Computed values

[r2SCAN+SOC] tetragonal AuPtTi(110) slab (space group I4mm, no. 107), slab thickness = 11.8 Å: DOS within ~0.2 eV of EF = 0.516 states/eV per atom
[r2SCAN] LaFe2PN (space group Cmcm), (100) surface, 3.7 Å film: DOS within ~0.2 eV of EF = 0.667 states/eV per atom
[LDA] FeNi4, (100) film, about 7 Å thick ({211} on the underlying cubic axes), with Pt for the outermost Ni: DOS within ~0.2 eV of EF = 1.418 states/eV per atom, degree of spin polarisation around EF = -52.19 %, maximum site-projected spin moment = 2.665 μ_B
[r2SCAN] monoclinic Pt3Co4Rh (space group C2/m, no. 12): DOS within ~0.2 eV of EF = 0.713 states/eV per atom, degree of spin polarisation around EF = -47.67 %, maximum site-projected spin moment = 2.144 μ_B